{"compound": "Co₃RhN", "space_group": "Pm3̄m", "method": "DFT-PBE", "largest atom-resolved magnetic moment [μB]": 1.58, "net magnetization [T]": 1.29, "magnitude of the spin polarisation P at the Fermi energy [%]": 70, "energy of the lowest non-ferromagnetic order relative to the ferromagnetic state [meV per magnetic atom]": 79}
{"compound": "LiRh₂In", "space_group": "Fm3̄m", "method": "DFT-r2SCAN", "shear modulus of elasticity [GPa]": 48, "Young's modulus E [GPa]": 129}
{"compound": "Sr₄Cu₂S₃", "space_group": "P3̄m1", "method": "DFT-r2SCAN", "computed E_gap [eV]": 0.00}
{"compound": "LaPtCu", "space_group": "P6̄2m", "method": "DFT-r2SCAN", "calculated density [g/cm3]": 10.51, "energy above the convex hull of competing phases [meV/atom]": 78, "E_coh per atom [eV/atom]": 5.27, "density of states at the Fermi level [per eV per atom]": 0.44}
{"compound": "NaCa₂LaS₄", "space_group": "Cmmm", "method": "r2SCAN+rVV10", "calculated density [g/cm3]": 3.21, "energy above the convex hull of competing phases [meV/atom]": 14, "E_coh per atom [eV/atom]": 5.06}
{"compound": "Li2PtS2", "space_group": "Immm", "system": "compare: mixture", "method": "RPBE against the same mixture", "RPBE reaction energy for formation from the competing phases [meV/atom]": 80}
{"compound": "Mn₅PtSn₂", "space_group": "P4/mmm", "system": "transition: Néel", "method": "PBE disordered spins, mean field", "mean-field Néel temperature T_N from disordered spin configurations [K]": 276}
{"compound": "YRhP", "space_group": "Pnma", "method": "DFT-r2SCAN", "enthalpy of formation [eV/atom]": -1.35}